Computed values

When hafnium substituting for zinc in wurtzite ZnS (#186) (1 in 18) is calculated with vdW-DF2 (remark: doubtful: the moment doesn't fit the electron count, so bands are partly filled on this k-mesh), the total magnetic moment per cell is 1.716 μB and the maximum site-projected spin moment is 0.708 μB.

When Sb substituting for Mo in gamma-MoC (P-6m2) (1 in 18) is calculated with DFT (PBEsol), the near-Fermi-level density of states (DOS, window half-width ≈ 0.4 eV) is 0.279 states/eV per atom.

When VWGeSi₃ (110) (#99) (6.8 Å film) is calculated with DFT-LDA, the work function is 4.5 eV.

When Cs₂RuCl₆ (110) (#225) (10.7 Å film) is calculated with AM05, the maximum site-projected spin moment is 1.388 μB.

When a neutral Rh interstitial in Na2LiRhCl6 (R3) (30-atom cell) is calculated with r²SCAN+D3(BJ)-ATM, the total magnetic moment per cell is 1 μB and the maximum site-projected spin moment is 1.503 μB.

When the (11-20) surface of Sc2In3N5 (R3m) (5.2 Å film) is calculated with r²SCAN+D3(BJ)-ATM+SOC, the ionization energy is 4.5 eV.

When MnPdS₂ (#166) is calculated with MACE-MPA-0 (machine-learned potential), the lowest zone-centre optic mode frequency (negative when imaginary) is 91.80 cm^-1.

When gold substituting for copper (site 4 of 4) in RhPt₄Cu₇ (#164) (14.3% Au) is calculated with r2SCAN meta-GGA, the near-Fermi-level density of states (DOS, window half-width ≈ 0.4 eV) is 0.563 states/eV per atom.

We ran r²SCAN+rVV10 on an ultrathin sheet of BSe (#166) (4 layers) and found that its cleaving energy is 0.3 J/m^2.

We ran HSE06 hybrid DFT on a neutral rubidium vacancy (6-fold site) in Rb₄CaBr₆ (#167) (44-atom cell) (remark: doubtful: the run may have ended in a false, metastable or unconverged electronic or spin state) and found that its theoretical largest energy gap near the Fermi level is 3.934 eV, its theoretical E_LUMO − E_HOMO is 1.409 eV and its maximum site-projected spin moment is 0.116 μB.

When CdSbO₂Cl (010) (#11) (10.0 Å film) is calculated with DFT-LDA, the ionization energy is 6.0 eV.

When Ba4SrGaAl5 (P-6m2) is calculated with HISS, the near-Fermi-level density of states (DOS, window half-width ≈ 0.4 eV) is 0.543 states/eV per atom.

We ran DFT (PBEsol) on the (010) surface of Zr2IrZn (P21/m) (6.5 Å film) and found that its near-Fermi-level density of states (DOS, window half-width ≈ 0.2 eV) is 0.786 states/eV per atom.

We ran r²SCAN+D3(BJ)-ATM on Ge substituting for In in Pd3In (Pm-3m) (1 in 8) and found that its near-Fermi-level density of states (DOS, window half-width ≈ 0.4 eV) is 0.683 states/eV per atom.

We ran HSE06 hybrid DFT on MgCdZn₂Te₄ (#160) and found that its theoretical largest energy gap near the Fermi level is 1.829 eV and its theoretical E_LUMO − E_HOMO is 1.829 eV.

We ran mBEEF on KOsF₆ (#166) and found that its maximum site-projected spin moment is 2.265 μB.

We ran HSE06 hybrid DFT on Ta₂W₃Mo₄ (#164) (remark: doubtful) and found that its near-Fermi-level density of states (DOS, window half-width ≈ 0.2 eV) is 0.292 states/eV per atom.

When strontium substituting for cesium in CsCaHF₂ (#123) (1 in 8) is calculated with r2SCAN meta-GGA, the cell length a is 4.509 angstrom, the lattice constant c is 4.517 angstrom, the mean dopant–neighbour distance over the 12 closest atoms is 2.948 angstrom and the ΔV_atom/V_atom is -1.578 %.

We ran r2SCAN meta-GGA on Mg3Ag3Sn (P63/m) and found that its cell length a is 8.104 angstrom and its lattice constant c is 4.794 angstrom.

When neutral interstitial boron in Sc₂ZrPd₃ (#123) (24-atom cell, from the pure elements) is calculated with N12 (remark: doubtful: it includes the strain energy of another functional's geometry), the energy of formation is -0.8 eV.

We ran LAK on hafnium substituting for iridium in IrAl₃ (#194) (25% Hf) and found that its near-Fermi-level density of states (DOS, window half-width ≈ 0.4 eV) is 0.293 states/eV per atom.

When NdH₂O₂Cl (010) (#11) (5.7 Å film) is calculated with DFT (PBEsol), the electron affinity χ is 4.2 eV.

When SnPtS₂Te₂ (010) (#44) (7.8 Å film) is calculated with HSE06 hybrid DFT, the theoretical smallest direct gap is 0.880 eV.

We ran DFT (PBEsol) on a slab model of the (001) surface of Ti₂Rh₃ (about 8 Å thick, with Co for the outermost Rh) and found that its avg. NN distance rNN is 2.496 angstrom, its thickness d from the bottommost to the topmost atom is 5.377 angstrom and its shortest interatomic distance between a substituted site and the remainder of the film is 2.448 angstrom.

We ran TASK on Zn₄SSe₂Te (#38) and found that its theoretical largest energy gap near the Fermi level is 2.035 eV and its theoretical E_LUMO − E_HOMO is 2.035 eV.

When InGaBi₂ (110) (#12) (8.5 Å film) is calculated with HSE06 hybrid DFT (remark: doubtful: it includes the strain energy of another functional's geometry), the surface formation energy is 0.4 J/m^2.

When a slab model of the (101̄1) surface of Ba₂Sr₇ (about 10 Å thick ({811} on the underlying cubic axes)) is calculated with HSE06 hybrid DFT (remark: doubtful: this k-mesh is coarse for a metal), the work function is 2.4 eV.

We ran r2SCAN meta-GGA on Nb₂Ir₃Co₃ (#38) and found that its near-Fermi-level density of states (DOS, window half-width ≈ 0.4 eV) is 0.819 states/eV per atom, its spin polarization near the Fermi level is -44.00 % and its maximum site-projected spin moment is 1.382 μB.

When Cu3Au-type VPt₃ is calculated with TM, the near-Fermi-level density of states (DOS, window half-width ≈ 0.4 eV) is 0.944 states/eV per atom, the spin polarization near the Fermi level is 63.56 % and the maximum site-projected spin moment is 1.433 μB. When VPt3 (phase not stated) is measured, the ordered moment is 1 μB (for V, 1.7 K, atomically ordered).

We ran HSE06 hybrid DFT on indium substituting for strontium (site 1 of 2) in RaSr₃S₄ (#65) (1 in 12) and found that its theoretical largest energy gap near the Fermi level is 2.157 eV and its theoretical E_LUMO − E_HOMO is 0.000 eV.

We ran DFT (PBEsol) on a neutral platinum vacancy in CuPtSb (#216) (24-atom cell, from the pure elements) and found that its energy of formation is 1.1 eV.

We ran HSE06 hybrid DFT on CsPbBr₃ (100) (#63) (6.7 Å film) and found that its surface formation energy is 0.2 J/m^2.